When the initial uptake of bis(ethylcyclopentadienyl)ruthenium after the inhibitor iodoethane (100 Pa; a layer with a one-molecule gap in each cell wherever it stays) on adsorbate-free Ru(0001) against non-crystalline Si3N4 with 4.3 NH2 and 4.3 NH per square nanometre (P_prec = 10 Pa) is calculated with transition-state theory on optB88-vdW//r2SCAN+rVV10 (no better than guessing on published processes) (remark: r2SCAN+rVV10 missed its lab check on sticking probabilities; first steps on ideal surfaces, not a film's selectivity; one patch of a glass that a learned potential made; the slab has a lower form; this approach missed its lab check on selectivity; uptake on Ru(0001) may be too high; uptake on Si3N4 is rough), the log10 of the uptake rate on Ru(0001) over that on Si3N4 (150 °C) is 20.4, the log10 of the uptake rate on Ru(0001) over that on Si3N4 (250 °C) is 17.5 and the log10 of the uptake rate on Ru(0001) over that on Si3N4 (350 °C) is 15.5.